Relaxed structures from a DFT study of the reaction Te (adatom) + Si (top layer) → Te (top layer) + Si (adatom) (incorporation of an adatom) on clean Si(001)-2×1, strained by −3.0% in its plane

They can include metastable forms and reference structures, such as a clean host or a free molecule. Learned potentials proposed many of the starting structures, and made any amorphous part.

A slab (H32Si112Te), relaxed in r2SCAN+rVV10 with the first 64 atoms held:
145
Lattice="14.9135 0 0 0 14.9135 0 0 0 25" pbc="T T F"
H 1.864 0.753 6
H 5.593 0.753 6
H 9.321 0.753 6
H 13.049 0.753 6
H 1.864 2.975 6
H 5.593 2.975 6
H 9.321 2.975 6
H 13.049 2.975 6
H 1.864 4.482 6
H 5.593 4.482 6
H 9.321 4.482 6
H 13.049 4.482 6
H 1.864 6.704 6
H 5.593 6.704 6
H 9.321 6.704 6
H 13.049 6.704 6
H 1.864 8.21 6
H 5.593 8.21 6
H 9.321 8.21 6
H 13.049 8.21 6
H 1.864 10.432 6
H 5.593 10.432 6
H 9.321 10.432 6
H 13.049 10.432 6
H 1.864 11.938 6
H 5.593 11.938 6
H 9.321 11.938 6
H 13.049 11.938 6
H 1.864 14.16 6
H 5.593 14.16 6
H 9.321 14.16 6
H 13.049 14.16 6
Si 1.864 1.864 6.993
Si 5.593 1.864 6.993
Si 9.321 1.864 6.993
Si 13.049 1.864 6.993
Si 1.864 5.593 6.993
Si 5.593 5.593 6.993
Si 9.321 5.593 6.993
Si 13.049 5.593 6.993
Si 1.864 9.321 6.993
Si 5.593 9.321 6.993
Si 9.321 9.321 6.993
Si 13.049 9.321 6.993
Si 1.864 13.049 6.993
Si 5.593 13.049 6.993
Si 9.321 13.049 6.993
Si 13.049 13.049 6.993
Si 0 1.864 8.38
Si 3.728 1.864 8.38
Si 7.457 1.864 8.38
Si 11.185 1.864 8.38
Si 0 5.593 8.38
Si 3.728 5.593 8.38
Si 7.457 5.593 8.38
Si 11.185 5.593 8.38
Si 0 9.321 8.38
Si 3.728 9.321 8.38
Si 7.457 9.321 8.38
Si 11.185 9.321 8.38
Si 0 13.049 8.38
Si 3.728 13.049 8.38
Si 7.457 13.049 8.38
Si 11.185 13.049 8.38
Si 14.897 0.01 9.74
Si 3.766 0.001 9.765
Si 7.422 0.003 9.774
Si 11.216 -0.001 9.756
Si 3.773 3.73 9.759
Si 7.442 3.724 9.782
Si 11.224 3.723 9.784
Si 14.875 3.728 9.775
Si 3.756 7.454 9.772
Si 7.415 7.459 9.779
Si 11.221 7.459 9.765
Si 14.851 7.462 9.774
Si 3.76 11.182 9.755
Si 7.423 11.182 9.768
Si 11.217 11.187 9.773
Si 14.887 11.177 9.76
Si 1.876 3.733 11.061
Si 9.335 3.712 11.123
Si 1.844 7.457 11.064
Si 9.328 7.472 11.074
Si 9.316 11.148 11.088
Si 1.87 11.186 11.068
Si 1.862 14.911 11.064
Si 9.327 14.891 11.079
Si 5.586 -0.001 11.244
Si 13.07 0.039 11.173
Si 5.599 3.734 11.229
Si 5.581 11.169 11.216
Si 13.064 11.156 11.221
Si 13.05 3.74 11.265
Si 5.579 7.453 11.255
Si 13.023 7.486 11.262
Si 1.878 1.866 12.417
Si 1.86 5.593 12.431
Si 9.342 5.616 12.438
Si 1.849 9.319 12.429
Si 9.236 13.024 12.436
Si 1.832 13.052 12.432
Si 9.367 1.811 12.487
Si 9.353 9.305 12.476
Si 13.112 13.078 12.533
Si 5.535 13.03 12.638
Si 5.577 1.874 12.658
Si 13.074 1.852 12.671
Si 5.584 5.584 12.685
Si 13.036 5.614 12.683
Si 5.572 9.321 12.671
Si 12.986 9.345 12.727
Si 11.151 13.082 13.748
Si 7.58 5.445 13.922
Si 7.554 9.482 13.908
Si 0.108 1.744 13.965
Si 11.169 1.74 14.048
Si 3.64 1.991 13.979
Si 7.519 1.966 13.967
Si 3.634 5.477 13.986
Si 0.078 5.724 13.979
Si 11.092 5.762 13.999
Si 0.062 9.208 13.966
Si 3.624 9.451 13.98
Si 7.444 12.837 13.96
Si 3.612 12.924 13.97
Si 0.041 13.175 13.977
Si 11.043 9.334 14.091
Si 2.733 0.003 14.708
Si 0.979 3.738 14.716
Si 10.234 3.746 14.735
Si 2.731 7.466 14.724
Si 0.949 11.194 14.714
Si 8.249 14.84 14.695
Si 10.251 11.301 15.181
Si 10.511 14.773 15.324
Si 0.526 0.001 15.507
Si 3.18 3.732 15.518
Si 8.019 3.715 15.464
Si 0.524 7.471 15.511
Te 7.957 7.462 15.481
Si 3.155 11.194 15.518
Si 7.877 11.153 15.525
Si 10.72 7.501 15.597
Si 11.754 12.869 16.047

A slab (H32Si112Te), relaxed in r2SCAN+rVV10 with the first 64 atoms held:
145
Lattice="14.9135 0 0 0 14.9135 0 0 0 25" pbc="T T F"
H 1.864 0.753 6
H 5.593 0.753 6
H 9.321 0.753 6
H 13.049 0.753 6
H 1.864 2.975 6
H 5.593 2.975 6
H 9.321 2.975 6
H 13.049 2.975 6
H 1.864 4.482 6
H 5.593 4.482 6
H 9.321 4.482 6
H 13.049 4.482 6
H 1.864 6.704 6
H 5.593 6.704 6
H 9.321 6.704 6
H 13.049 6.704 6
H 1.864 8.21 6
H 5.593 8.21 6
H 9.321 8.21 6
H 13.049 8.21 6
H 1.864 10.432 6
H 5.593 10.432 6
H 9.321 10.432 6
H 13.049 10.432 6
H 1.864 11.938 6
H 5.593 11.938 6
H 9.321 11.938 6
H 13.049 11.938 6
H 1.864 14.16 6
H 5.593 14.16 6
H 9.321 14.16 6
H 13.049 14.16 6
Si 1.864 1.864 6.993
Si 5.593 1.864 6.993
Si 9.321 1.864 6.993
Si 13.049 1.864 6.993
Si 1.864 5.593 6.993
Si 5.593 5.593 6.993
Si 9.321 5.593 6.993
Si 13.049 5.593 6.993
Si 1.864 9.321 6.993
Si 5.593 9.321 6.993
Si 9.321 9.321 6.993
Si 13.049 9.321 6.993
Si 1.864 13.049 6.993
Si 5.593 13.049 6.993
Si 9.321 13.049 6.993
Si 13.049 13.049 6.993
Si 0 1.864 8.38
Si 3.728 1.864 8.38
Si 7.457 1.864 8.38
Si 11.185 1.864 8.38
Si 0 5.593 8.38
Si 3.728 5.593 8.38
Si 7.457 5.593 8.38
Si 11.185 5.593 8.38
Si 0 9.321 8.38
Si 3.728 9.321 8.38
Si 7.457 9.321 8.38
Si 11.185 9.321 8.38
Si 0 13.049 8.38
Si 3.728 13.049 8.38
Si 7.457 13.049 8.38
Si 11.185 13.049 8.38
Si 0.003 0.011 9.744
Si 3.785 0.001 9.763
Si 7.44 0.003 9.766
Si 11.236 -0.001 9.764
Si 3.751 3.73 9.761
Si 7.421 3.724 9.789
Si 11.203 3.723 9.776
Si 14.852 3.728 9.772
Si 3.782 7.455 9.768
Si 7.439 7.458 9.772
Si 11.245 7.459 9.773
Si 14.877 7.462 9.779
Si 3.736 11.182 9.76
Si 7.401 11.182 9.775
Si 11.196 11.187 9.766
Si 14.863 11.176 9.755
Si 1.888 -0.001 11.065
Si 1.847 3.734 11.06
Si 9.32 3.714 11.121
Si 1.88 7.462 11.064
Si 9.347 7.473 11.075
Si 1.836 11.183 11.068
Si 9.3 11.15 11.088
Si 9.34 14.89 11.078
Si 13.098 0.039 11.189
Si 5.568 3.733 11.24
Si 5.613 7.451 11.241
Si 5.55 11.167 11.228
Si 13.034 11.156 11.208
Si 5.614 14.911 11.231
Si 13.019 3.741 11.254
Si 13.057 7.486 11.276
Si 1.873 1.869 12.418
Si 1.864 5.596 12.426
Si 9.344 5.616 12.439
Si 1.853 9.322 12.437
Si 1.83 13.05 12.43
Si 9.234 13.025 12.437
Si 9.363 1.812 12.482
Si 9.357 9.309 12.477
Si 13.111 13.067 12.535
Si 5.534 13.038 12.636
Si 5.572 1.863 12.656
Si 13.071 1.863 12.673
Si 5.586 5.591 12.683
Si 13.037 5.606 12.685
Si 5.579 9.309 12.67
Si 12.991 9.354 12.728
Si 11.15 13.082 13.749
Si 7.582 5.451 13.921
Si 7.559 9.48 13.911
Si 3.636 1.739 13.98
Si 11.162 1.755 14.044
Si 0.104 1.991 13.968
Si 7.516 1.963 13.96
Si 0.086 5.482 13.971
Si 3.635 5.71 13.983
Si 11.094 5.762 14.002
Si 3.635 9.199 13.984
Si 0.064 9.452 13.979
Si 7.439 12.841 13.964
Si 0.04 12.938 13.98
Si 3.609 13.157 13.964
Si 11.046 9.348 14.091
Si 2.734 3.725 14.721
Si 10.218 3.754 14.738
Si 0.972 7.471 14.723
Si 2.715 11.176 14.717
Si 8.253 14.842 14.689
Si 0.973 14.908 14.711
Si 10.246 11.311 15.185
Si 10.513 14.782 15.318
Si 0.53 3.735 15.513
Si 8.001 3.715 15.462
Si 3.177 7.455 15.517
Te 7.976 7.463 15.485
Si 0.505 11.196 15.513
Si 7.869 11.155 15.528
Si 3.178 14.899 15.509
Si 10.73 7.509 15.591
Si 11.754 12.879 16.051

A slab (H32Si112Te), relaxed in r2SCAN+rVV10 with the first 64 atoms held:
145
Lattice="14.9135 0 0 0 14.9135 0 0 0 25" pbc="T T F"
H 1.864 0.753 6
H 5.593 0.753 6
H 9.321 0.753 6
H 13.049 0.753 6
H 1.864 2.975 6
H 5.593 2.975 6
H 9.321 2.975 6
H 13.049 2.975 6
H 1.864 4.482 6
H 5.593 4.482 6
H 9.321 4.482 6
H 13.049 4.482 6
H 1.864 6.704 6
H 5.593 6.704 6
H 9.321 6.704 6
H 13.049 6.704 6
H 1.864 8.21 6
H 5.593 8.21 6
H 9.321 8.21 6
H 13.049 8.21 6
H 1.864 10.432 6
H 5.593 10.432 6
H 9.321 10.432 6
H 13.049 10.432 6
H 1.864 11.938 6
H 5.593 11.938 6
H 9.321 11.938 6
H 13.049 11.938 6
H 1.864 14.16 6
H 5.593 14.16 6
H 9.321 14.16 6
H 13.049 14.16 6
Si 1.864 1.864 6.993
Si 5.593 1.864 6.993
Si 9.321 1.864 6.993
Si 13.049 1.864 6.993
Si 1.864 5.593 6.993
Si 5.593 5.593 6.993
Si 9.321 5.593 6.993
Si 13.049 5.593 6.993
Si 1.864 9.321 6.993
Si 5.593 9.321 6.993
Si 9.321 9.321 6.993
Si 13.049 9.321 6.993
Si 1.864 13.049 6.993
Si 5.593 13.049 6.993
Si 9.321 13.049 6.993
Si 13.049 13.049 6.993
Si 0 1.864 8.38
Si 3.728 1.864 8.38
Si 7.457 1.864 8.38
Si 11.185 1.864 8.38
Si 0 5.593 8.38
Si 3.728 5.593 8.38
Si 7.457 5.593 8.38
Si 11.185 5.593 8.38
Si 0 9.321 8.38
Si 3.728 9.321 8.38
Si 7.457 9.321 8.38
Si 11.185 9.321 8.38
Si 0 13.049 8.38
Si 3.728 13.049 8.38
Si 7.457 13.049 8.38
Si 11.185 13.049 8.38
Si 7.464 0.01 9.746
Si 3.777 -0.001 9.763
Si 11.245 0.001 9.763
Si 14.894 0.003 9.766
Si 3.75 3.724 9.773
Si 7.405 3.731 9.777
Si 11.207 3.729 9.761
Si 14.869 3.722 9.783
Si 3.779 7.459 9.78
Si 7.409 7.462 9.771
Si 11.248 7.455 9.762
Si 14.905 7.459 9.78
Si 3.736 11.186 9.769
Si 7.415 11.174 9.759
Si 11.194 11.183 9.759
Si 14.847 11.184 9.77
Si 9.333 7.46 11.032
Si 1.858 3.706 11.101
Si 9.313 3.743 11.075
Si 1.892 7.473 11.105
Si 1.829 11.161 11.079
Si 9.303 11.176 11.079
Si 1.88 14.892 11.076
Si 9.35 14.912 11.068
Si 5.639 0.038 11.183
Si 13.072 -0.001 11.237
Si 13.02 3.733 11.239
Si 13.073 7.451 11.244
Si 5.582 11.155 11.208
Si 13.002 11.167 11.23
Si 5.567 3.742 11.253
Si 5.596 7.487 11.276
Si 9.336 1.869 12.422
Si 1.872 5.585 12.446
Si 9.33 5.625 12.417
Si 9.319 9.293 12.419
Si 1.774 13.032 12.439
Si 9.295 13.048 12.434
Si 1.9 1.817 12.474
Si 1.886 9.335 12.491
Si 5.656 13.067 12.53
Si 12.989 13.037 12.641
Si 5.614 1.861 12.666
Si 13.029 1.867 12.661
Si 5.581 5.608 12.691
Si 13.042 5.588 12.679
Si 13.031 9.31 12.669
Si 5.537 9.353 12.734
Si 3.697 13.072 13.744
Si 7.579 5.447 13.915
Si 7.564 9.479 13.909
Si 11.095 1.742 13.992
Si 3.702 1.761 14.029
Si 0.064 1.977 13.964
Si 7.559 1.977 13.959
Si 0.087 5.47 13.979
Si 3.643 5.744 14.01
Si 11.083 5.725 13.974
Si 11.076 9.186 13.969
Si 0.062 9.434 13.976
Si 14.895 12.84 13.971
Si 7.496 12.943 13.971
Si 11.069 13.16 13.978
Si 3.596 9.372 14.094
Si 10.185 3.731 14.706
Si 0.971 7.462 14.736
Si 10.164 11.175 14.699
Si 0.791 14.846 14.677
Si 8.434 14.903 14.717
Si 2.758 3.75 14.759
Si 2.811 11.323 15.206
Si 3.054 14.786 15.298
Si 0.543 3.714 15.502
Si 7.979 3.73 15.48
Si 3.167 7.507 15.514
Te 7.975 7.463 15.478
Si 0.436 11.16 15.543
Si 7.954 11.189 15.477
Si 10.637 14.903 15.52
Si 10.726 7.459 15.573
Si 4.309 12.911 16.054

A slab (H32Si112Te), relaxed in r2SCAN+rVV10 with the first 64 atoms held:
145
Lattice="14.9135 0 0 0 14.9135 0 0 0 25" pbc="T T F"
H 1.864 0.753 6
H 5.593 0.753 6
H 9.321 0.753 6
H 13.049 0.753 6
H 1.864 2.975 6
H 5.593 2.975 6
H 9.321 2.975 6
H 13.049 2.975 6
H 1.864 4.482 6
H 5.593 4.482 6
H 9.321 4.482 6
H 13.049 4.482 6
H 1.864 6.704 6
H 5.593 6.704 6
H 9.321 6.704 6
H 13.049 6.704 6
H 1.864 8.21 6
H 5.593 8.21 6
H 9.321 8.21 6
H 13.049 8.21 6
H 1.864 10.432 6
H 5.593 10.432 6
H 9.321 10.432 6
H 13.049 10.432 6
H 1.864 11.938 6
H 5.593 11.938 6
H 9.321 11.938 6
H 13.049 11.938 6
H 1.864 14.16 6
H 5.593 14.16 6
H 9.321 14.16 6
H 13.049 14.16 6
Si 1.864 1.864 6.993
Si 5.593 1.864 6.993
Si 9.321 1.864 6.993
Si 13.049 1.864 6.993
Si 1.864 5.593 6.993
Si 5.593 5.593 6.993
Si 9.321 5.593 6.993
Si 13.049 5.593 6.993
Si 1.864 9.321 6.993
Si 5.593 9.321 6.993
Si 9.321 9.321 6.993
Si 13.049 9.321 6.993
Si 1.864 13.049 6.993
Si 5.593 13.049 6.993
Si 9.321 13.049 6.993
Si 13.049 13.049 6.993
Si 0 1.864 8.38
Si 3.728 1.864 8.38
Si 7.457 1.864 8.38
Si 11.185 1.864 8.38
Si 0 5.593 8.38
Si 3.728 5.593 8.38
Si 7.457 5.593 8.38
Si 11.185 5.593 8.38
Si 0 9.321 8.38
Si 3.728 9.321 8.38
Si 7.457 9.321 8.38
Si 11.185 9.321 8.38
Si 0 13.049 8.38
Si 3.728 13.049 8.38
Si 7.457 13.049 8.38
Si 11.185 13.049 8.38
Si 3.724 11.174 9.744
Si 3.779 0.009 9.753
Si 7.452 -0.001 9.769
Si 11.254 0.001 9.768
Si 14.906 0.003 9.761
Si 3.764 3.723 9.778
Si 7.412 3.728 9.785
Si 11.194 3.725 9.778
Si 14.856 3.73 9.768
Si 3.784 7.457 9.771
Si 7.425 7.462 9.767
Si 11.231 7.465 9.777
Si 14.888 7.456 9.762
Si 7.415 11.183 9.771
Si 11.205 11.183 9.765
Si 14.855 11.184 9.765
Si 1.893 0.001 11.066
Si 9.36 0.03 11.076
Si 1.848 3.724 11.063
Si 9.302 3.723 11.114
Si 1.878 7.452 11.061
Si 9.32 7.491 11.077
Si 1.839 11.186 11.067
Si 9.315 11.202 11.091
Si 5.606 0.027 11.206
Si 13.095 0.019 11.232
Si 13.023 3.734 11.24
Si 13.072 7.453 11.241
Si 5.545 11.143 11.187
Si 13.025 11.188 11.235
Si 5.585 3.695 11.273
Si 5.614 7.441 11.254
Si 1.872 1.863 12.434
Si 1.858 5.59 12.426
Si 9.319 5.631 12.427
Si 1.847 9.315 12.422
Si 1.894 13.049 12.43
Si 9.413 13.076 12.437
Si 9.3 1.854 12.49
Si 9.29 9.353 12.475
Si 5.519 13.029 12.532
Si 13.098 13.063 12.641
Si 5.632 1.827 12.727
Si 13.05 1.876 12.671
Si 5.58 5.576 12.686
Si 13.03 5.595 12.676
Si 5.548 9.317 12.674
Si 13.049 9.32 12.659
Si 7.485 13.02 13.733
Si 7.571 5.41 13.922
Si 3.652 1.732 13.983
Si 11.114 1.748 13.989
Si 0.086 1.985 13.976
Si 0.075 5.474 13.971
Si 3.628 5.7 13.982
Si 11.073 5.732 13.976
Si 3.611 9.189 13.979
Si 11.101 9.193 13.969
Si 0.078 9.446 13.978
Si 7.502 9.465 13.972
Si 0.114 12.944 13.963
Si 3.682 13.16 13.981
Si 11.196 13.257 13.981
Si 7.579 1.803 14.078
Si 1.009 0.011 14.715
Si 2.736 3.71 14.724
Si 10.194 3.726 14.715
Si 0.973 7.457 14.72
Si 2.748 11.191 14.713
Si 10.372 11.248 14.665
Si 8.372 14.777 15.203
Si 8.109 11.318 15.299
Si 0.531 3.73 15.509
Si 7.994 3.686 15.465
Si 3.175 7.446 15.521
Te 7.964 7.437 15.503
Si 0.542 11.2 15.506
Si 3.217 14.9 15.516
Si 10.743 0.022 15.554
Si 10.716 7.467 15.576
Si 6.855 13.207 16.035

A slab (H32Si112Te), relaxed in r2SCAN+rVV10 with the first 64 atoms held:
145
Lattice="14.9135 0 0 0 14.9135 0 0 0 25" pbc="T T F"
H 1.864 0.753 6
H 5.593 0.753 6
H 9.321 0.753 6
H 13.049 0.753 6
H 1.864 2.975 6
H 5.593 2.975 6
H 9.321 2.975 6
H 13.049 2.975 6
H 1.864 4.482 6
H 5.593 4.482 6
H 9.321 4.482 6
H 13.049 4.482 6
H 1.864 6.704 6
H 5.593 6.704 6
H 9.321 6.704 6
H 13.049 6.704 6
H 1.864 8.21 6
H 5.593 8.21 6
H 9.321 8.21 6
H 13.049 8.21 6
H 1.864 10.432 6
H 5.593 10.432 6
H 9.321 10.432 6
H 13.049 10.432 6
H 1.864 11.938 6
H 5.593 11.938 6
H 9.321 11.938 6
H 13.049 11.938 6
H 1.864 14.16 6
H 5.593 14.16 6
H 9.321 14.16 6
H 13.049 14.16 6
Si 1.864 1.864 6.993
Si 5.593 1.864 6.993
Si 9.321 1.864 6.993
Si 13.049 1.864 6.993
Si 1.864 5.593 6.993
Si 5.593 5.593 6.993
Si 9.321 5.593 6.993
Si 13.049 5.593 6.993
Si 1.864 9.321 6.993
Si 5.593 9.321 6.993
Si 9.321 9.321 6.993
Si 13.049 9.321 6.993
Si 1.864 13.049 6.993
Si 5.593 13.049 6.993
Si 9.321 13.049 6.993
Si 13.049 13.049 6.993
Si 0 1.864 8.38
Si 3.728 1.864 8.38
Si 7.457 1.864 8.38
Si 11.185 1.864 8.38
Si 0 5.593 8.38
Si 3.728 5.593 8.38
Si 7.457 5.593 8.38
Si 11.185 5.593 8.38
Si 0 9.321 8.38
Si 3.728 9.321 8.38
Si 7.457 9.321 8.38
Si 11.185 9.321 8.38
Si 0 13.049 8.38
Si 3.728 13.049 8.38
Si 7.457 13.049 8.38
Si 11.185 13.049 8.38
Si 0.001 7.467 9.747
Si 3.784 0 9.767
Si 7.451 0.003 9.78
Si 11.236 0.003 9.781
Si 14.876 0.004 9.779
Si 3.743 3.728 9.764
Si 7.398 3.728 9.772
Si 11.201 3.726 9.761
Si 14.871 3.717 9.752
Si 3.784 7.458 9.767
Si 7.429 7.459 9.763
Si 11.237 7.457 9.761
Si 3.749 11.186 9.763
Si 7.414 11.179 9.784
Si 11.207 11.183 9.768
Si 14.848 11.183 9.776
Si 1.88 0.002 11.062
Si 9.35 0.022 11.108
Si 1.842 3.728 11.068
Si 9.301 3.708 11.072
Si 9.334 7.44 11.06
Si 1.886 7.455 11.07
Si 1.844 11.189 11.063
Si 9.321 11.167 11.097
Si 5.617 0.002 11.239
Si 5.558 3.72 11.239
Si 13.042 3.687 11.2
Si 5.612 7.458 11.242
Si 13.092 7.488 11.193
Si 5.565 11.193 11.242
Si 13.056 0.021 11.276
Si 13.011 11.189 11.261
Si 1.857 1.863 12.431
Si 1.838 5.592 12.435
Si 9.25 5.582 12.411
Si 1.861 9.325 12.424
Si 9.337 9.276 12.448
Si 9.326 13.045 12.443
Si 1.861 13.052 12.426
Si 9.347 1.887 12.492
Si 13.115 5.592 12.524
Si 5.59 1.859 12.673
Si 13.005 1.889 12.729
Si 5.552 5.59 12.661
Si 5.567 9.327 12.669
Si 13.047 9.307 12.684
Si 5.587 13.056 12.675
Si 13.039 13.056 12.691
Si 11.151 5.599 13.737
Si 7.515 5.38 13.916
Si 7.554 9.5 13.909
Si 3.638 1.746 13.976
Si 0.075 1.987 13.978
Si 7.528 2.009 13.983
Si 0.041 5.475 13.978
Si 3.616 5.704 13.978
Si 3.626 9.201 13.988
Si 11.101 9.227 14.027
Si 0.087 9.445 13.975
Si 0.087 12.937 13.978
Si 7.543 12.964 13.972
Si 3.636 13.17 13.978
Si 11.094 13.188 14.01
Si 11.06 1.898 14.093
Si 0.984 0.009 14.726
Si 8.438 0.035 14.739
Si 2.722 3.72 14.722
Si 0.957 7.448 14.72
Si 2.732 11.19 14.726
Si 10.163 11.218 14.771
Si 10.265 3.855 15.188
Si 10.522 7.305 15.282
Si 3.189 0.002 15.513
Si 10.632 0.042 15.515
Si 0.51 3.734 15.512
Si 7.892 3.741 15.542
Si 3.164 7.448 15.517
Te 7.856 7.454 15.454
Si 0.528 11.19 15.516
Si 7.945 11.201 15.493
Si 11.722 5.468 16.074

A slab (H32Si112Te), relaxed in r2SCAN+rVV10 with the first 64 atoms held:
145
Lattice="14.9135 0 0 0 14.9135 0 0 0 25" pbc="T T F"
H 1.864 0.753 6
H 5.593 0.753 6
H 9.321 0.753 6
H 13.049 0.753 6
H 1.864 2.975 6
H 5.593 2.975 6
H 9.321 2.975 6
H 13.049 2.975 6
H 1.864 4.482 6
H 5.593 4.482 6
H 9.321 4.482 6
H 13.049 4.482 6
H 1.864 6.704 6
H 5.593 6.704 6
H 9.321 6.704 6
H 13.049 6.704 6
H 1.864 8.21 6
H 5.593 8.21 6
H 9.321 8.21 6
H 13.049 8.21 6
H 1.864 10.432 6
H 5.593 10.432 6
H 9.321 10.432 6
H 13.049 10.432 6
H 1.864 11.938 6
H 5.593 11.938 6
H 9.321 11.938 6
H 13.049 11.938 6
H 1.864 14.16 6
H 5.593 14.16 6
H 9.321 14.16 6
H 13.049 14.16 6
Si 1.864 1.864 6.993
Si 5.593 1.864 6.993
Si 9.321 1.864 6.993
Si 13.049 1.864 6.993
Si 1.864 5.593 6.993
Si 5.593 5.593 6.993
Si 9.321 5.593 6.993
Si 13.049 5.593 6.993
Si 1.864 9.321 6.993
Si 5.593 9.321 6.993
Si 9.321 9.321 6.993
Si 13.049 9.321 6.993
Si 1.864 13.049 6.993
Si 5.593 13.049 6.993
Si 9.321 13.049 6.993
Si 13.049 13.049 6.993
Si 0 1.864 8.38
Si 3.728 1.864 8.38
Si 7.457 1.864 8.38
Si 11.185 1.864 8.38
Si 0 5.593 8.38
Si 3.728 5.593 8.38
Si 7.457 5.593 8.38
Si 11.185 5.593 8.38
Si 0 9.321 8.38
Si 3.728 9.321 8.38
Si 7.457 9.321 8.38
Si 11.185 9.321 8.38
Si 0 13.049 8.38
Si 3.728 13.049 8.38
Si 7.457 13.049 8.38
Si 11.185 13.049 8.38
Si 14.882 7.444 9.748
Si 3.75 -0.001 9.77
Si 11.191 0 9.777
Si 3.775 3.725 9.763
Si 7.446 3.734 9.774
Si 11.236 3.73 9.778
Si 14.874 3.731 9.776
Si 3.749 7.457 9.763
Si 7.406 7.456 9.767
Si 11.219 7.458 9.75
Si 0 11.195 9.752
Si 3.784 11.187 9.765
Si 7.435 11.188 9.77
Si 11.237 11.185 9.763
Si 7.408 14.908 9.787
Si 14.839 14.91 9.779
Si 9.319 7.484 11.049
Si 1.838 -0.001 11.062
Si 1.874 3.726 11.062
Si 9.345 3.752 11.1
Si 1.851 7.457 11.07
Si 1.889 11.185 11.073
Si 9.342 11.213 11.072
Si 9.304 14.901 11.114
Si 5.611 3.709 11.23
Si 13.054 7.413 11.193
Si 5.569 7.464 11.235
Si 5.606 11.198 11.241
Si 13.09 11.218 11.199
Si 13.055 3.73 11.274
Si 5.565 14.899 11.256
Si 13 14.901 11.266
Si 1.851 1.863 12.426
Si 1.859 5.588 12.425
Si 9.398 5.655 12.434
Si 1.841 9.319 12.438
Si 9.255 9.337 12.408
Si 1.859 13.053 12.433
Si 9.311 1.879 12.455
Si 13.122 9.311 12.519
Si 9.298 13.032 12.493
Si 5.536 5.583 12.637
Si 5.583 1.858 12.679
Si 13.028 1.855 12.698
Si 13.028 5.606 12.709
Si 5.552 9.324 12.662
Si 5.607 13.043 12.701
Si 13.019 13.026 12.705
Si 11.157 9.315 13.729
Si 7.543 5.542 13.828
Si 7.516 9.538 13.909
Si 0.078 1.741 13.983
Si 7.521 1.705 14.003
Si 3.626 1.974 13.974
Si 11.074 1.955 14.011
Si 3.623 5.464 13.99
Si 0.085 5.709 13.978
Si 0.042 9.202 13.977
Si 3.619 9.44 13.984
Si 3.638 12.92 13.982
Si 7.552 12.995 14.019
Si 0.075 13.166 13.972
Si 11.08 5.569 14.068
Si 11.085 12.902 14.067
Si 0.983 3.723 14.727
Si 2.721 7.455 14.719
Si 0.955 11.178 14.721
Si 2.733 14.9 14.725
Si 8.484 3.641 14.763
Si 10.136 14.888 14.784
Si 10.6 7.58 15.238
Si 10.203 11.021 15.214
Si 3.187 3.714 15.522
Si 10.674 3.737 15.53
Si 0.511 7.459 15.51
Te 7.923 7.466 15.472
Si 3.161 11.18 15.522
Si 7.835 11.189 15.517
Si 7.928 14.834 15.474
Si 0.527 14.907 15.516
Si 11.721 9.461 16.065
